NEt3 adsorbed on α-cristobalite SiO2(101) with 4.9 single silanols per nm², coverage 0.61 per nm², intact
functional: r2SCAN+rVV10
surface preparation energy (distortion to the adsorption geometry): 0.40 eV
adsorbate strain energy (distortion/interaction analysis): 0.04 eV
E_int between the deformed adsorbate and surface: -1.47 eV
nonlocal dispersion contribution to the adsorption energy: -0.35 eV

AlMe3 adsorbed on amorphous HfO2 with 6.7 OH per nm², non-dissociative adsorption, θ = 0.84 nm⁻²
functional: r2SCAN+rVV10
remark: one small patch, and a learned potential made the glass; a bond of the surface opens
surface preparation energy (distortion to the adsorption geometry): 0.83 eV
adsorbate strain energy (distortion/interaction analysis): 0.72 eV
E_int between the deformed adsorbate and surface: -3.27 eV
nonlocal dispersion contribution to the adsorption energy: -0.28 eV

AlCl₃/Si(100)-(2×1) with NH₂ and H on opposite ends of each dimer and every NH₂ on the same side of the row, non-dissociative adsorption, θ = 0.85 nm⁻²
functional: r2SCAN+rVV10
surface preparation energy (distortion to the adsorption geometry): 0.34 eV
adsorbate strain energy (distortion/interaction analysis): 0.51 eV
E_int between the deformed adsorbate and surface: -2.96 eV
nonlocal dispersion contribution to the adsorption energy: -0.29 eV
change in zero-point energy upon adsorption: 0.03 eV
highest normal-mode wavenumber of the adsorbate in the harmonic approximation: 552 cm^-1

NbCl₅ on amorphous Al₂O₃ with 7.2 OH/nm², non-dissociative adsorption, θ = 0.90 nm⁻²
functional: r2SCAN+rVV10
remark: one small patch, and a learned potential made the glass; the surface is metastable, as it has a lower form
surface preparation energy (distortion to the adsorption geometry): 0.37 eV
adsorbate strain energy (distortion/interaction analysis): 0.54 eV
E_int between the deformed adsorbate and surface: -2.90 eV
nonlocal dispersion contribution to the adsorption energy: -0.48 eV
change in zero-point energy upon adsorption: 0.02 eV
highest normal-mode wavenumber of the adsorbate in the harmonic approximation: 412 cm^-1